formula	symmetry	case	method	result
Pb2RuSnO6	I4/m	-	SCAN	density of electronic states g(E) within roughly 0.2 eV on either side of the Fermi level 0.847 states/eV per atom; maximum local spin moment 0.000 μB
Ba$_{2}$SiN$_{2}$Cl$_{2}$	C2/m, no. 12	under 2 GPa pressure	DFT-PBEsol	V/N 23.9 Å³ per atom
L12 PdNi$_{3}$	-	-	SevenNet-l3i5 (machine-learned potential)	bulk modulus B 185 GPa
Tl$_{2}$SiF$_{6}$ (thallium fluorosilicate)	Fm$\bar{3}$m, no. 225	-	SCAN	directional harmonic mean hole mass ⟨1/m$_{h}$*⟩⁻¹ 1.173 m₀